| Formula | Space group | System | Method | Remark | Result |
|---|---|---|---|---|---|
| MgH$_{2}$Se$_{2}$O$_{8}$ | P2$_{1}$/c | - | HSE06 | - | theoretical smallest valence-to-conduction band separation at the same k-point 5.79 eV; theoretical fundamental gap including spin–orbit effects 5.79 eV |
| Sc$_{3}$AsTe(101) | P2$_{1}$/m | - | r2SCAN+rVV10 | - | vacuum work function 3.19 eV |
| ScTaRu$_{2}$ | Fm$\bar{3}$m | - | r²SCAN | - | K$_{0}$ 220 GPa |
| Rh$_{2}$MnGa | Fm$\bar{3}$m | - | r²SCAN | - | E$_{form}$ -0.69 eV per atom |
| TbSb3Se6 | P21/m | - | r2SCAN+rVV10 | - | E$_{form}$ -0.76 eV per atom |
| Ca$_{5}$Mg | P$\bar{6}$2m | - | r²SCAN | - | theoretical density 1.59 g/cm3; energy relative to the most stable decomposition products 39 meV atom⁻¹; E$_{coh}$ 2.01 eV per atom; D(E$_{F}$) 0.55 per eV per atom |
| Ta$_{3}$Nb$_{8}$SbO$_{28}$F$_{4}$(011) | Cmmm | - | r²SCAN | perhaps lowered by a distortion | E$_{surf}$ 2.02 J/m2 |
| MgAl$_{2}$SnN$_{4}$ | I$\bar{4}$2m | - | DD-r2SCANH with spin-orbit coupling | - | DD-r²SCANH direct–fundamental gap difference E$_{g}$,dir − E$_{g}$ 0.00 eV |
| RbErTe$_{4}$ | P4/nbm | - | r²SCAN | - | E$_{form}$ -1.08 eV per atom |
| CdSnP$_{2}$ chalcopyrite(103) | - | - | r²SCAN | - | E$_{surf}$ 0.74 J/m2 |
| ordered Mg$_{0.0625}$Cd$_{0.6875}$Zn$_{0.25}$Se | I$\bar{4}$2m | - | r2SCAN+rVV10 | - | G-modulus 17 GPa; Young's modulus 47 GPa |
| Zr$_{3}$O$_{2}$(0001) | R$\bar{3}$c | slab: large | r²SCAN | - | DFT-r2SCAN adsorption energy of atomic hydrogen -1.09 eV |